{"formula": "rutile RuO2", "case": "-0.5% isotropic strain within the (110) plane", "xc": "PET-OMAD-S (machine-learned potential)", "strain-induced change in total energy [meV atom⁻¹]": 1.138, "mean in-plane stress (negative in compression) [GPa]": -3.517}
{"formula": "bcc Sr", "case": "(111)-plane biaxial strain: +1.5%, cell clamped out of plane", "xc": "PET-OMAD-S (machine-learned potential)", "strain-induced change in total energy [meV atom⁻¹]": 2.449, "mean in-plane stress (negative in compression) [GPa]": 0.498}
{"formula": "MgHg5SeTe5", "sg": "P3m1", "case": "uniaxial strain ε = -0.75% along [1-100]", "xc": "GGA-PBEsol", "strain-induced change in total energy [meV atom⁻¹]": 0.166, "axial stress under uniaxial loading (tensile positive) [GPa]": -0.245}
{"formula": "InGa6As7", "sg": "R3m", "case": "-1.6% biaxial strain in the (0001) plane", "xc": "GGA-PBEsol", "strain-induced change in total energy [meV atom⁻¹]": 6.050, "mean in-plane stress (negative in compression) [GPa]": -2.529}
{"formula": "Mn4Ni5", "sg": "I4/mmm", "case": "-1.5% biaxial strain in the (001) plane", "xc": "r²SCAN", "remark": "not the ground state; doubtful", "strain-induced change in total energy [meV atom⁻¹]": 3.539, "mean in-plane stress (negative in compression) [GPa]": -3.253}
{"formula": "Rh7Sn3", "sg": "C2/m", "case": "uniaxial strain ε = +1.5% along [010]", "xc": "MACE-MPA-0 (machine-learned potential)", "strain-induced change in total energy [meV atom⁻¹]": 1.439, "axial stress under uniaxial loading (tensile positive) [GPa]": 1.940}
{"formula": "Ag12CuAu", "sg": "Cmmm", "case": "+1% uniaxial strain along [100], other dimensions held", "xc": "SevenNet-l3i5 (machine-learned potential)", "strain-induced change in total energy [meV atom⁻¹]": 0.641, "axial stress under uniaxial loading (tensile positive) [GPa]": 1.153}
{"formula": "Pb2FeTaO6", "sg": "P4/mmm", "case": "-3.6% isotropic strain within the (110) plane", "xc": "GGA-PBEsol", "remark": "not the ground state; doubtful", "strain-induced change in total energy [meV atom⁻¹]": 22.83, "mean in-plane stress (negative in compression) [GPa]": -8.361}
{"formula": "orthorhombic SiS2", "sg": "Ibam", "case": "under uniaxial strain of +2% in the [001] direction, other dimensions fixed", "xc": "MACE-MPA-0+D3(BJ) (machine-learned potential)", "strain-induced change in total energy [meV atom⁻¹]": 3.740, "axial stress under uniaxial loading (tensile positive) [GPa]": 2.462}
{"formula": "EuHCl", "sg": "P4/nmm", "case": "under uniaxial strain of +1% in the [110] direction, other dimensions fixed", "xc": "PET-OMat-S (machine-learned potential)", "strain-induced change in total energy [meV atom⁻¹]": 0.456, "axial stress under uniaxial loading (tensile positive) [GPa]": 0.760}
{"formula": "BaSeP2O8", "sg": "C2/m", "case": "-1.5% isotropic strain within the (001) plane", "xc": "MACE-MPA-0 (machine-learned potential)", "strain-induced change in total energy [meV atom⁻¹]": 2.871, "mean in-plane stress (negative in compression) [GPa]": -2.107}
{"formula": "La4SnPbO10", "sg": "P2/m", "case": "under uniaxial strain of +4.5% in the [010] direction, other dimensions fixed", "xc": "PET-OMat-S (machine-learned potential)", "strain-induced change in total energy [meV atom⁻¹]": 22.80, "axial stress under uniaxial loading (tensile positive) [GPa]": 10.98}